Computed values

InTlHg4Sr2 (R-3m), -3.6% uniaxial strain parallel to [0001] by DFT (LDA) -> density of states within about 0.2 eV of the Fermi level 0.455 states/eV per atom
ordered Au2Sb0.5As0.5 (P4mm) by DFT-r2SCAN -> density of states within about 0.2 eV of the Fermi level 0.412 states/eV per atom